First-principles data

the F dopant at the O site of amorphous Ga-Zn-O with cation ratio Ga:Zn = 1:5 (O site with Ga–O = 1.81 Å and Zn–O = 1.86, 1.92 Å before defect formation) was studied in HISS (remark: a learned potential made the glass; not checked against measurements; one site in one model), where its reaction energy of filling the O vacancy (negative if favourable) (from ½F2, charge 0 when empty and +1 when filled, Fermi level at the conduction band minimum) equals -4.15 eV and its reaction energy of filling the O vacancy (negative if favourable) (from ½F2, charge +2 when empty and +1 when filled, Fermi level at the conduction band minimum) equals -4.79 eV.